[LDA] Zn3GaAlO6 (space group R3m, no. 160): harmonic mean of the directional hole effective masses = 1.084 m_0